HISS+SOC gives a (110) film of Mg3CaSr2 (about 9 Å thick (on the ordered crystal's own axes), with Ba for the outermost Ca) an electronic density of states near the Fermi level (within about 0.2 eV) of 0.893 states/eV per atom.